Computed values

bare (110)-oriented molybdenum surface, ordered monolayer of the alkyne C6H10 (R-C≡CH → RCC* + ½ H2, R = butyl), 4.77 molecules per nm², 1 per cell
functional: rev-vdW-DF2
remark: this kind of calculation missed its lab check; such tilts were far too large
tilt of the tails from the surface normal: 42 degrees

pristine (111) face of Cu<sub>2</sub>O, ordered monolayer of the thiol C7H8S (R-SH → RS* + H*, R = benzyl, H* on a surface anion), 3.23 molecules per nm², 1 per cell
functional: rev-vdW-DF2
remark: this kind of calculation missed its lab check; such tilts were far too large; a non-stoichiometric surface may be more stable; includes a rearrangement of the surface
tilt of the tails from the surface normal: 45 degrees

bare (0001)-oriented ruthenium surface, ordered monolayer of the phosphonic acid C12H24F3O3P (R-PO(OH)2 → RPO3H* + ½ H2, R = 12,12,12-trifluorododecyl), 3.17 molecules per nm², 1 per cell
functional: rev-vdW-DF2
remark: this kind of calculation missed its lab check; such tilts were far too large
tilt of the tails from the surface normal: 53 degrees

adsorbate-free anatase TiO<sub>2</sub>(101), ordered monolayer of the amine C12H27N (R-NH2 → RNH2*, R = dodecyl), 2.58 molecules per nm², 1 per cell
functional: rev-vdW-DF2
remark: this kind of calculation missed its lab check; such tilts were far too large
tilt of the tails from the surface normal: 63 degrees

bare monoclinic HfO2(001), ordered monolayer of the phosphonic acid C8H19O3P (R-PO(OH)2 → RPO3H* + H*, R = octyl, H* on a surface anion), 3.79 molecules per nm², 1 per cell
functional: rev-vdW-DF2
remark: this kind of calculation missed its lab check; such tilts were far too large
tilt of the tails from the surface normal: 49 degrees

clean monoclinic WO<sub>3</sub>(001), ordered monolayer of the amine C18H39N (R-NH2 → RNH2*, R = octadecyl), 1.84 molecules per nm², 1 per cell
functional: rev-vdW-DF2
remark: this kind of calculation missed its lab check; such tilts were far too large
tilt of the tails from the surface normal: 71 degrees

bare Co(0001), ordered monolayer of the amine C18H39N (R-NH2 → RNH2*, R = octadecyl), 3.81 molecules per nm², 1 per cell
functional: rev-vdW-DF2
remark: this kind of calculation missed its lab check; such tilts were far too large
tilt of the tails from the surface normal: 52 degrees

bare (111)-oriented copper surface, ordered monolayer of the thiol C11H25NS (R-SH → RS* + ½ H2, R = 11-aminoundecyl), 4.55 molecules per nm², 1 per cell
functional: rev-vdW-DF2
remark: this kind of calculation missed its lab check; without the metal adatoms that real thiolates bind; such tilts were far too large
tilt of the tails from the surface normal: 39 degrees

bare (111)-oriented silver surface, ordered monolayer of the phosphonic acid C10H6F17O3P (R-PO(OH)2 → RPO3H* + ½ H2, R = 1H,1H,2H,2H-perfluorodecyl), 2.32 molecules per nm², 1 per cell
functional: rev-vdW-DF2
remark: this kind of calculation missed its lab check; such tilts were far too large
tilt of the tails from the surface normal: 58 degrees

bare (111)-oriented gold surface, ordered monolayer of the thiol C10H5F17S (R-SH → RS* + ½ H2, R = 1H,1H,2H,2H-perfluorodecyl), 2.75 molecules per nm², 1 per cell
functional: rev-vdW-DF2
remark: this kind of calculation missed its lab check; without the metal adatoms that real thiolates bind; such tilts were far too large; without the herringbone reconstruction
tilt of the tails from the surface normal: 50 degrees

bare α-Al2O3(0001), ordered monolayer of the thiol C8H18S (R-SH → RS* + H*, R = octyl, H* on a surface anion), 2.56 molecules per nm², 1 per cell
functional: rev-vdW-DF2
remark: this kind of calculation missed its lab check; such tilts were far too large
tilt of the tails from the surface normal: 63 degrees